Simulation summary

According to HSE, Pd2AgSn in P4/mmm (at the lattice parameters of Au2AgSn) (remark: doubtful) has an average Fermi velocity of 7.880 10⁵ m/s. At the r²SCAN level, MoSi in P4/nmm (remark: doubtful) shows an average Fermi velocity of 4.432 10⁵ m/s. At the LAK level, LiCu3 in Pm-3m (strained +1.2% in shear between [110] and [001]) (remark: doubtful) shows an average Fermi velocity of 7.883 10⁵ m/s. At the r2SCAN+D3(BJ)-ATM level, Pd2In in R3m (remark: doubtful) shows an average Fermi velocity of 6.725 10⁵ m/s.